Simulation summary

- tetragonal NaNi4H8 [I-4m2], (211) face, nonmagnetic calculation: DFT (r2SCAN) (remark: perhaps lowered by a distortion) surface energy 0.49 J/m²